CaMgW2O8 [I-4] / MS2 / V/N 11.9 A^3/atom
Cd2HgZn3Te6 [P31m] / HSE06 / V/N 32.1 A^3/atom
YPd3Au4 [Immm] / PET-OMat-S (machine-learned potential) / V/N 17.8 A^3/atom
Ti4Rh4As3P [P-43m] / PBEsol / V/N 16.2 A^3/atom